Crystal; Symmetry; Case; Theory; Remark; Result
Ni2Cu3Al3; P-6m2; -; LAK; -; density of states within about 0.2 eV of the Fermi energy 0.483 states/eV per atom
rhombohedral ordered InAlSb0.5As2.5; R3m; at the lattice parameters of In2GaAl2As5; PBEsol; -; density of states within about 0.2 eV of the Fermi energy 0.289 states/eV per atom
LiIrGa2; Fm-3m; -3% biaxial strain in the (001) plane; PBEsol; -; "density of states within about 0.2 eV of the Fermi energy 0.384 states/eV per atom; Fermi velocity averaged over the Fermi surface 7.890 10⁵ m/s; average of the two in-plane principal stresses (tension taken as positive) -1.317 GPa"
FeCSe3; R-3c; -; revTPSS; -; "density of states within about 0.2 eV of the Fermi energy 0.384 states/eV per atom; spin polarization near the Fermi level 17.20 %; max. atomic spin moment m_s 1.543 Bohr magnetons"
hexagonal Fe4C2AsCl; P-6m2; -; PBEsol; -; "density of states within about 0.2 eV of the Fermi energy 0.708 states/eV per atom; spin polarization near the Fermi level -44.23 %; max. atomic spin moment m_s 1.119 Bohr magnetons"
orthorhombic WTa; Cmmm; (001)-plane biaxial strain: +2.4%; PBE; -; "density of states within about 0.2 eV of the Fermi energy 0.741 states/eV per atom; Fermi velocity averaged over the Fermi surface 6.405 10⁵ m/s; energy difference ΔE with respect to the unstrained lattice 17.86 meV per atom; average of the two in-plane principal stresses (tension taken as positive) 7.257 GPa"
orthorhombic PbGe9; Imm2; -; LDA; doubtful; density of states within about 0.2 eV of the Fermi energy 0.064 states/eV per atom
trigonal ReMoSTe3; P3m1; at a pressure of 2 GPa; r2SCAN+rVV10; -; density of states within about 0.2 eV of the Fermi energy 0.537 states/eV per atom